Calculations on the ligand transfer F* + TiCl4 → Cl* + TiFCl3, which hands Cl to a top Al atom (originally bonded to 5 F) on α-AlF3(11-20) (1.39 nm² cell) with ωB97M-V//r2SCAN+rVV10 (remark: not checked against measurements) yield a ΔE of the deepest bound state found vs. the separated reactants of -1.82 eV and a ΔE_reaction, most strongly bound state found to noninteracting products of 1.82 eV. With r2SCAN+rVV10, we obtain for the ligand transfer F* + TiCl4 → Cl* + TiFCl3, which hands Cl to a top Hf atom (originally bonded to 5 F and 3 O) on F-terminated m-HfO2(-111) (18.3 F nm⁻²) (simulation cell with a 1.31 nm² cross-section parallel to the surface) (remark: not checked against measurements; the starting site has a lower form; the surface is metastable, as it has a lower form) a ΔE of the deepest bound state found vs. the separated reactants of -1.16 eV. Calculations on the ligand transfer F* + SiCl2(CH3)2 → Cl* + SiFCl(CH3)2, which hands Cl to a top Sc atom (originally bonded to 6 F) on ScF3 (100) facet at its site of sixfold coordination (simulation cell with a 1.62 nm² cross-section parallel to the surface) with ωB97M-V//r2SCAN+rVV10 (remark: not checked against measurements) yield a ΔE of the deepest bound state found vs. the separated reactants of -1.59 eV. Calculations on the ligand transfer F* + SiCl3(CH3) → Cl* + SiFCl2(CH3), which hands Cl to a top Hf atom (originally bonded to 6 F) on (100)-oriented HfF4 surface (simulation cell with a 1.52 nm² cross-section parallel to the surface) with r2SCAN+rVV10 (remark: not checked against measurements) yield a ΔE of the deepest bound state found vs. the separated reactants of -1.25 eV and a ΔE_reaction, most strongly bound state found to noninteracting products of 0.97 eV. With rev-vdW-DF2//r2SCAN+rVV10, we obtain for the ligand transfer F* + BCl3 → Cl* + BFCl2, which hands Cl to a top Zn atom (originally bonded to 4 F and 1 O) on (10-10) surface of fluorinated wurtzite-type ZnO, 11.9 F atoms/nm² (simulation cell with a 1.34 nm² cross-section parallel to the surface) (remark: not checked against measurements; the surface is metastable, as it has a lower form) a ΔE of the deepest bound state found vs. the separated reactants of -1.75 eV and a ΔE_reaction, most strongly bound state found to noninteracting products of 0.67 eV. Calculations on the ligand transfer F* + SiCl2(CH3)2 → Cl* + SiFCl(CH3)2, which hands Cl to a top In atom (originally bonded to 3 O and 3 F) on fluorinated (111) surface of cubic bixbyite In2O3, 3.4 F atoms/nm² (simulation cell with a 1.78 nm² cross-section parallel to the surface) with rev-vdW-DF2//r2SCAN+rVV10 (remark: not checked against measurements) yield a ΔE of the deepest bound state found vs. the separated reactants of -1.68 eV and a ΔE_reaction, most strongly bound state found to noninteracting products of 0.70 eV. Calculations on the ligand transfer F* + SiHCl(CH3)2 → Cl* + SiHF(CH3)2, which hands Cl to the added Zn atom (originally bonded to 5 F) on ZnF2(110) surface with one added formula unit of ZnF2 (simulation cell with a 1.65 nm² cross-section parallel to the surface) with r2SCAN+rVV10 (remark: not checked against measurements) yield a ΔE of the deepest bound state found vs. the separated reactants of -1.71 eV. Calculations on the ligand transfer F* + SiCl3(CH3) → Cl* + SiFCl2(CH3), which hands Cl to a top Ga atom (originally bonded to 5 F) on 5-coordinated surface site of GaF3 (01-12) (simulation cell with a 2.01 nm² cross-section parallel to the surface) with RPBE//r2SCAN+rVV10 (remark: not checked against measurements) yield a ΔE of the deepest bound state found vs. the separated reactants of -0.28 eV. With r2SCAN+rVV10, we obtain for the ligand transfer F* + HCl → Cl* + HF, which hands Cl to a top La atom (originally bonded to 9 F) on (0001)-oriented LaF3 surface (simulation cell with a 1.33 nm² cross-section parallel to the surface) (remark: not checked against measurements) a ΔE of the deepest bound state found vs. the separated reactants of -1.00 eV and a ΔE_reaction, most strongly bound state found to noninteracting products of 0.84 eV. Calculations on the ligand transfer F* + AlCl(CH3)2 → Cl* + AlF(CH3)2, which hands Cl to a top Zr atom (originally bonded to 5 F and 3 O; already with 2 Cl in place of as many F) on fluorinated monoclinic ZrO2(-111), with 18.0 F per nm² (1.33 nm² cell) with HSE06-D3(BJ)//r2SCAN+rVV10 (remark: not checked against measurements; the starting surface has a lower form; the surface is metastable, as it has a lower form) yield a ΔE of the deepest bound state found vs. the separated reactants of -1.88 eV. With ωB97M-V//r2SCAN+rVV10, we obtain for the ligand transfer F* + SiCl(CH3)3 → Cl* + SiF(CH3)3, which hands Cl to a top In atom (originally bonded to 6 F) on (01-12)-oriented InF3 surface (simulation cell with a 1.17 nm² cross-section parallel to the surface) (remark: not checked against measurements) a ΔE of the deepest bound state found vs. the separated reactants of -1.41 eV and a ΔE_reaction, most strongly bound state found to noninteracting products of 0.70 eV. Calculations on the ligand transfer F* + Al(CH3)3 → CH3* + AlF(CH3)2, which hands CH3 to a top Hf atom (originally bonded to 6 F) on amorphous HfOF2 (1.39 nm² cell) with r2SCAN+rVV10 (remark: not checked against measurements; one site of one small amorphous model) yield a ΔE of the deepest bound state found vs. the separated reactants of -2.16 eV and a ΔE_reaction, most strongly bound state found to noninteracting products of 2.39 eV.